{"formula": "Ru(EtCp)2 adsorbed on Al-terminated RuAl(100) precovered with 14.9 Al per nm²", "case": "supercell area of 1.61 nm²", "xc": "rev-vdW-DF2", "remark": "the layer is metastable", "longest C-C bond length within the adsorbate [Å]": 1.53, "longest Ru-C bond length within the adsorbate [Å]": 2.20}
{"formula": "Al(EtCp)I2 adsorbed on Al/Co-terminated CoAl(110)", "xc": "rev-vdW-DF2", "remark": "a bond is so stretched that an adsorbate may be little more than its pieces; some starts fell apart, so it may be short-lived", "longest C-C bond length within the adsorbate [Å]": 1.53, "Al-C bond length within the adsorbate [Å]": 2.15, "Al-I bond length within the adsorbate [Å]": 2.54}
{"formula": "cyclic adsorbate CH(SiI)CHCHCHCH on the Si termination of hexagonal MoSi2(10-11)", "xc": "rev-vdW-DF2", "longest C-C bond length within the adsorbate [Å]": 1.56}
{"formula": "ring fragment cyclo[CH(CH2CH3)CH2CH2CH2CH2] adsorbed on the Si-terminated NiSi2(111) facet", "xc": "rev-vdW-DF2", "longest C-C bond length within the adsorbate [Å]": 1.55}
{"formula": "cyclo[CH(SiH2)CHCHCHCH] adsorbed on Si-terminated C49-TiSi2(021) (axes a < c < b)", "xc": "rev-vdW-DF2", "longest C-C bond length within the adsorbate [Å]": 1.57}
{"formula": "cyclo[CH(SiCl2)CHCHCHCH] adsorbed on Si-terminated ZrSi2(021) (axes c < a < b)", "xc": "rev-vdW-DF2", "longest C-C bond length within the adsorbate [Å]": 1.55}
{"formula": "cyclo[CH(CH2CH3)CH2CH2CH2CH2] adsorbed on Al/Ni-terminated NiAl(110)", "xc": "rev-vdW-DF2", "longest C-C bond length within the adsorbate [Å]": 1.55}
{"formula": "cyclo-C(CH3)CH2CH2CH2CH adsorbed on the Al/Sc-terminated Al3Sc(111) surface", "xc": "rev-vdW-DF2", "longest C-C bond length within the adsorbate [Å]": 1.54}
{"formula": "Co(Me-amd)2 adsorbed on Co/Si-terminated CoSi(100)", "case": "Me-amd: N,N'-dimethylacetamidinate", "xc": "rev-vdW-DF2", "longest C-C bond length within the adsorbate [Å]": 1.51}
{"formula": "cyclo[CH(SiI)CHCHCHCH] ring on Ni-terminated Ni2Si(100), δ phase, axes ordered b < a < c", "xc": "rev-vdW-DF2", "longest C-C bond length within the adsorbate [Å]": 1.52}
{"formula": "SiI2OC(CH3)(CHC(CH3)(O)) on the Si-termination of CoSi2(111)", "xc": "rev-vdW-DF2", "longest C-C bond length within the adsorbate [Å]": 1.52, "longest C-O bond length within the adsorbate [Å]": 1.44, "O-Si bond length within the adsorbate [Å]": 1.67, "longest Si-I bond length within the adsorbate [Å]": 2.61}
{"formula": "Al(acac)I adsorbed on Al/Ir-terminated IrAl(110)", "case": "acac: acetylacetonate", "xc": "rev-vdW-DF2", "longest C-C bond length within the adsorbate [Å]": 1.53, "longest Al-O bond length within the adsorbate [Å]": 1.84, "longest C-O bond length within the adsorbate [Å]": 1.48, "Al-I bond length within the adsorbate [Å]": 2.66}
{"formula": "cyclo[CH2CH2CH2CH2CH2CH2CH2CH2] ring adsorbed on Si-terminated PtSi(011) (b < a < c setting)", "xc": "rev-vdW-DF2", "longest C-C bond length within the adsorbate [Å]": 1.54}
{"formula": "chd adsorbed on Al-terminated γ-TiAl(110)", "case": "chd: 1,3-cyclohexadiene", "xc": "rev-vdW-DF2", "longest C-C bond length within the adsorbate [Å]": 1.54}
{"formula": "CH3C(CH2)CH3 adsorbed on N/Ti-terminated TiN(100)", "xc": "rev-vdW-DF2", "longest C-C bond length within the adsorbate [Å]": 1.50}
{"formula": "SiH2OC(CH3)(CHC(CH3)(O)) adsorbed on Ru/Si-terminated CsCl-type RuSi(110)", "xc": "rev-vdW-DF2", "longest C-C bond length within the adsorbate [Å]": 1.52, "longest C-O bond length within the adsorbate [Å]": 1.44, "O-Si bond length within the adsorbate [Å]": 1.74, "longest Si-H bond length within the adsorbate [Å]": 1.75}
{"formula": "Ru(10-11) with adsorbed cyclo-CH2CH2CH2CH2CH2", "xc": "rev-vdW-DF2", "longest C-C bond length within the adsorbate [Å]": 1.55}
{"formula": "cyclo[CH2CH2CH2CH2CH2] adsorbed on Al-terminated Al3Ti(110)", "xc": "rev-vdW-DF2", "longest C-C bond length within the adsorbate [Å]": 1.55}
{"formula": "cyclic adsorbate CH(SiI2)CHCHCHCH on the silicon-terminated (011) facet of RhSi (MnP-type phase, lattice constants b < a < c)", "xc": "rev-vdW-DF2", "longest C-C bond length within the adsorbate [Å]": 1.56}
{"formula": "MoH2(cyclo[C(CH2CH2)CHCHCHCH])(EtCp) adsorbed on Mo(110)", "xc": "rev-vdW-DF2", "longest C-C bond length within the adsorbate [Å]": 1.55}
{"formula": "MoCp2(NH) adsorbed on Mo/N-terminated β-Mo2N(001)", "xc": "rev-vdW-DF2", "remark": "the program warned about an electronic state; some starts fell apart, so it may be short-lived", "longest C-C bond length within the adsorbate [Å]": 1.51, "longest C-H bond length within the adsorbate [Å]": 1.15, "Mo-N bond length within the adsorbate [Å]": 1.90}
{"formula": "ring fragment cyclo[CH2CH2CH2CH2CH2] adsorbed on the Si-terminated TaSi2(10-12) facet", "xc": "rev-vdW-DF2", "longest C-C bond length within the adsorbate [Å]": 1.55}
{"formula": "cyclo[CH2CH2CH2CH2CH2CH2CH2CH2] ring adsorbed on Si-terminated IrSi(011) (b < a < c setting)", "xc": "rev-vdW-DF2", "longest C-C bond length within the adsorbate [Å]": 1.54}